Computed values

Formula & Functional & Remark & Result \\
\hline
TiBr3 adsorbed on Al-terminated Al3Ti(110) & rev-vdW-DF2 & the program warned about an electronic state & nearest-neighbor distance from adsorbate Ti to surface Ti 2.68 Å; minimum bond length from adsorbed-species titanium to surface aluminum 2.91 Å; minimum bond length from adsorbed-species bromine to surface aluminum 2.55 Å; longest Ti-Br bond length in the adsorbate 2.60 Å \\
Ti(C2H5)(CH3)Cl2 on the γ-TiAl(110) surface terminated by Al & rev-vdW-DF2 & - & nearest-neighbor distance from adsorbate Ti to surface Ti 2.71 Å; minimum bond length from adsorbed-species titanium to surface aluminum 2.72 Å; minimum bond length from adsorbed-species carbon to surface aluminum 2.16 Å; minimum bond length from adsorbed-species chlorine to surface aluminum 2.35 Å; longest Ti-C bond length in the adsorbate 2.38 Å; intra-adsorbate Ti–H bond length 2.12 Å \\